Computed values

## CuPt-ordered In<sub>2</sub>AsP
r²SCAN+rVV10 results
magnetization M: 0.00 μ_B/atom

## CsTi<sub>2</sub>SbO<sub>6</sub> (space group P-3, #147)
Meep, on r²SCAN with the gap of HSE06 results
wire-grid PER at 193 nm: 38.8 dB
wire-grid transmittance T at λ = 193 nm: 28 %

## Zr<sub>3</sub>Ta<sub>3</sub>C (space group Fd-3m, #227)
DFT (r2SCAN) results
B<sub>0</sub>: 158 GPa

## MgNi<sub>2</sub>Si (space group Fm-3m, #225)
DFT (PBEsol) results
calculated band gap E<sub>g</sub>: 0.00 eV